hybrid DFT (HSE06) run on ordered inverse spinel zinc orthostannate in P4₁22, Bi_Zn, 4c Wyckoff site, 4 O neighbors, mean distance 1.99 Å finished: zero-phonon line (ZPL) for electron capture at q = +2 = 2.58 eV, relaxation energy E_rel (electron capture, initial charge +2) = 0.75 eV, ⟨ħω⟩ (e⁻ capture, initial q = +2) = 75 meV, lower bound on the HR factor for electron capture at charge +2 = 10.0, classical barrier for electron capture by multiphonon emission at a center of charge +2 = 1.11 eV, emission peak energy for radiative electron capture in charge state +2 = 1.83 eV